Simulation summary

At the MACE-MPA-0+D3(BJ) (machine-learned potential) level, AlInGa2O6 in R3 shows a bulk modulus of 197 GPa.